First-principles data

InGa2Sb3 in Cm, No. 8 (Cm ordering, 50% unlike pairs) was studied in SevenNet-0 (machine-learned potential), where its mean atomic volume equals 32.2 Å³/atom. Within r²SCAN, ordered W0.875Mo0.125 in P-4m2, No. 115 (+2% uniaxial deformation along [110]) is found to have a mean atomic volume of 16.3 Å³/atom.